Calculated properties

MgO (magnesium oxide) (Fm-3m), complex of sodium replacing magnesium and sodium replacing magnesium, charge 0, spin 1, about D2h symmetry, nucleus: Mg with 6 O at 2.07 to 2.19 Å, 2.19 Å from the atom with the most spin, mean of 4 alike; PBEsol on HSE06 geometries (remark: HSE06, which gave the structure, may spread the hole too far; not a gapped ground state in this method); ²⁵Mg quadrupolar coupling constant CQ: 2.24 MHz; site spin magnetisation (Voronoi-cell integration): -0.002 electrons